## Ca26Mg(O2)27 (#139)
r2SCAN results
magnetic moment: 0.00 μB/atom

## ordered HgSe0.25S0.75(100) slab (#5)
r2SCAN results
surface energy: 0.23 J/m2